3C-SiC (F-43m), Al on Si's site next to B on C's site, 3C polytype, charge -1, spin 1/2, about C3v symmetry, nucleus: B with 3 Si at 1.91 Å and 1 Al at 2.13 Å, part of the defect and with the most spin; DFT-HSE06; boron-11 quadrupole coupling constant (QCC): 2.35 MHz; η_Q: 0.00; net spin within the atom's Voronoi cell: 0.476 electrons; PAW-sphere s spin population of the atom: 0.015 electrons; p contribution to the site's PAW-sphere spin magnetisation: 0.253 electrons